First-principles data

Calculations on the (11-20) surface of Sc4RhAu2Ag in R-3m (7.1 Å film) with DFT-PBEsol yield a calculated band gap of 0.0 eV.

Calculations on the (100) surface plane of rhombohedral Pd2Ni2Zn3 in R-3m (t_film = 10.0 Å) with PBEsol+DMFT yield a calculated band gap of 0.0 eV.

Experimentally, UAs (Fm-3m) has a band gap of 0 eV (a metal, no gap). Calculations on NaCl-type UAs with rVV10 yield a calculated band gap of 0.0 eV.

Calculations on Re2SSe2Te in P-1 with DFT (LDA) yield a calculated band gap of 0.8 eV.

With mBEEF, we obtain for a thin (10-10)-oriented layer of Sc3NiAl3Si2 (thickness t ≈ 11 Å (ordered-cell indices), Mg substitution at the outermost Sc sites) a calculated band gap of 0.0 eV.

With DFT (r2SCAN), we obtain for tetragonal CoPd3 in P4/mmm a calculated band gap of 0.0 eV.

With TM, we obtain for the (11-20) surface plane of rhombohedral BaLaNO in R3m (t_film = 5.7 Å) a calculated band gap of 0.7 eV.

Calculations on the (101) surface plane of tetragonal LaY5Al4 in P4/mmm (t_film = 10.5 Å) with MGGAC yield a calculated band gap of 0.0 eV.

With HSE12s, we obtain for Ga2BN3 in Imm2 a calculated band gap of 4.3 eV.

With hybrid DFT (HSE06), we obtain for CsHg2GaSe4 in I222 a calculated band gap of 2.4 eV.

Calculations on orthorhombic Sr3MgPd3 in Cmcm with hybrid DFT (HSE06) yield a calculated band gap of 0.0 eV.

Calculations on the (100) surface plane of orthorhombic CaHfS3 in Pnma (t_film = 10.4 Å) with hybrid DFT (HSE06) yield a calculated band gap of 2.7 eV.